Ba3ZrSn2O9 (space group No. 164) by r2SCAN → root-mean-square displacement of Ba along one axis at 0 K 0.035 Å, root-mean-square displacement of Zr along one axis at 0 K 0.031 Å, root-mean-square displacement of Sn along one axis at 0 K 0.028 Å, root-mean-square displacement of O along one axis at 0 K 0.060 Å
TiPtGa (space group P63/mmc) by r2SCAN → root-mean-square displacement of Ti along one axis at 0 K 0.045 Å, root-mean-square displacement of Pt along one axis at 0 K 0.031 Å, root-mean-square displacement of Ga along one axis at 0 K 0.041 Å
Rb2MnF6 (space group No. 225) by r2SCAN+U → root-mean-square displacement of Rb along one axis at 0 K 0.053 Å, root-mean-square displacement of Mn along one axis at 0 K 0.046 Å, root-mean-square displacement of F along one axis at 0 K 0.072 Å
K2Ni3S4 (space group No. 70) by r2SCAN → root-mean-square displacement of K along one axis at 0 K 0.068 Å, root-mean-square displacement of Ni along one axis at 0 K 0.046 Å, root-mean-square displacement of S along one axis at 0 K 0.053 Å